{"formula": "ordered AuTe0.5S1.5", "sg": "No. 9", "xc": "GGA-PBEsol", "remark": "doubtful", "average electron effective mass [m0]": 0.53}
{"formula": "TaRuVN3", "sg": "No. 143", "xc": "GGA-PBEsol", "remark": "without LO-TO splitting", "highest-frequency Γ mode without LO–TO splitting [cm⁻¹]": 672}
{"formula": "Pd6Cu2AgZn3", "sg": "P-1", "xc": "LDA", "electronic density of states near the Fermi level (within about 0.4 eV) [states/eV per atom]": 0.453}
{"formula": "CoCuAl4", "sg": "No. 166", "xc": "MACE-MPA-0 (machine-learned potential)", "bulk modulus B0 [GPa]": 98}
{"formula": "RbLuSe2", "sg": "No. 166", "xc": "vdW-DF", "ΔHf [eV/atom]": -1.9}
{"formula": "silica", "sg": "No. 20", "case": "+4.5% [001] uniaxial strain", "xc": "HSE", "remark": "doubtful: the cell's symmetry or starting geometry may have kept it from a lower structure", "computed electronic band gap [eV]": 7.3, "measured": "unstrained SiO2 (phase not stated): band gap 9.0 eV (indirect)"}
{"formula": "HfNi5", "sg": "Cmmm", "case": "-1.5% biaxial strain in the (100) plane", "xc": "r2SCAN+SOC", "remark": "doubtful: the average over energy may be far from the value at the Fermi level itself, and can even change the other way", "electronic density of states near the Fermi level (within about 0.2 eV) [states/eV per atom]": 0.990}
{"formula": "Ca3Al2Te6", "sg": "R3", "case": "-3% biaxial strain in the (0001) plane", "xc": "GGA-PBEsol", "direction-averaged optical dielectric constant": 7.331, "zero-frequency electronic refractive index (directional average)": 2.708}
{"formula": "SnGe7Si4", "sg": "P1", "case": "-1.6% biaxial strain in the (001) plane", "xc": "HISS+SOC", "computed electronic band gap [eV]": 0.9}
{"formula": "Ga2AlBi3", "sg": "No. 25", "case": "in the Ga2AlSb3 lattice", "xc": "LDA", "electronic density of states near the Fermi level (within about 0.4 eV) [states/eV per atom]": 0.068}
{"formula": "IrSnTe4", "sg": "C2/m", "case": "+1.5% uniaxial strain along [001]", "xc": "GGA-PBEsol", "remark": "without LO-TO splitting", "highest-frequency Γ mode without LO–TO splitting [cm⁻¹]": 169}
{"formula": "ZnCdSn3O8", "sg": "No. 8", "case": "+0.5% [010] uniaxial strain", "xc": "r2SCAN+D3(BJ)-ATM", "direction-averaged optical dielectric constant": 3.959, "zero-frequency electronic refractive index (directional average)": 1.990}
{"formula": "Y2CuZnAs2O2", "sg": "P-4m2", "case": "+0.8% biaxial strain in the (110) plane", "xc": "r2SCAN+D3(BJ)", "cell volume per atom [Å³ per atom]": 17}
{"formula": "GaAl2N2P", "sg": "No. 156", "xc": "SevenNet-l3i5 (machine-learned potential)", "cell volume per atom [Å³ per atom]": 14}
{"formula": "MgAg2SiSe4", "sg": "No. 121", "case": "-1.5% [001] uniaxial strain", "xc": "GGA-PBEsol", "cell volume per atom [Å³ per atom]": 25}
{"formula": "Sc2TiN2", "sg": "No. 166", "xc": "r²SCAN", "remark": "doubtful", "intraband plasma frequency ωp (isotropic average) [eV]": 2.425, "ħω_p,c [eV]": 1.563}
{"formula": "ordered Si0.5Ge0.1Sn0.4", "sg": "No. 119", "case": "under 4 GPa", "xc": "HSE", "computed electronic band gap [eV]": 0.8}
{"formula": "TiV2SiC4", "sg": "No. 25", "xc": "AM05", "ΔHf [eV/atom]": 0.1}
{"formula": "GeSi5C5Sn", "sg": "No. 156", "case": "ε_biax = -0.8% in the (0001) plane", "xc": "PET-MAD-S 1.6 (machine-learned potential)", "E(ε) − E(0) [meV per atom]": 1.679, "average in-plane normal stress (+ tensile, − compressive) [GPa]": -2.635}
{"formula": "LaTiRh2Zn", "sg": "I-4m2", "xc": "HSE", "computed electronic band gap [eV]": 0.0}
{"formula": "Rb2PdF6", "sg": "No. 164", "case": "in the K2PdF6 lattice", "xc": "r²SCAN", "computed electronic band gap [eV]": 2.7}
{"formula": "TiAl2", "sg": "No. 191", "xc": "r²SCAN", "ΔHf [eV/atom]": -0.3}
{"formula": "LaZn2P2", "sg": "No. 139", "xc": "r²SCAN", "cell volume per atom [Å³ per atom]": 19}
{"formula": "ilmenite-type calcium stannate", "case": "-3% strain along [11-20], no Poisson relaxation", "xc": "CAM-B3LYP", "computed direct band gap [eV]": 8.468, "E(ε) − E(0) [meV per atom]": 10.25, "uniaxial stress (tension positive) [GPa]": -8.278}